Calculated properties

Crystal	Space group	Case	Theory	Unit cell dimension a [Å]	Lattice constant c [Å]	Doped-site bond distance d_avg, averaged over the 4 nearest neighbours [Å]	ΔV/V (per-atom volumes) [%]
CdSc2S4	I-4	zinc substitutional on scandium (Zn_Sc) (site 2 of 2), 1 in 10	DFT (PBE)	5.763	11.47	2.364	-1.089